Computed values

HSE predicts that near-interfacial V_O in an amorphous HfO2/InGaZn4O7 bilayer, both layers amorphous (4.0 Å from interface 1 in a-InGaZn4O7, coordinated by 1 In and 3 Zn) (remark: one site in one model; a metastable level; the glass itself may hold the carrier; not converged with the cell's size; this method missed its lab check) has a (+1/0) charge transition level above the a-InGaZn4O7 VBM of 2.05 eV, a trap level (+1/0) below EC of a-InGaZn4O7 of 0.42 eV, a (+1/0) charge transition level above the a-HfO2 VBM of 1.75 eV and a trap level (+1/0) below EC of a-HfO2 of 3.81 eV.
HSE predicts that Ti_Zn + H near the interface of amorphous Al2O3 on amorphous InGaZn4O7 (within non-crystalline InGaZn4O7, 2.3 Å from interface no. 1) (remark: one site in one model; one charge is only metastable; the glass itself may hold the carrier; includes a wider rearrangement of the stack; a lower state of another sort isn't counted; this method missed its lab check) has a (+3/+1) charge transition level above the a-InGaZn4O7 VBM of 2.50 eV.